Simulation summary

Crystal & Space group & Theory & k$_{stretch}$(Zr–O) for the 6th nearest O [eV/Å²] & k$_{stretch}$(Zr–O) for the 7th nearest O [eV/Å²] \\
\hline
monoclinic ZrO$_2$ & P2$_1$/c & hybrid DFT (HSE06) & 1.0 & -0.5 \\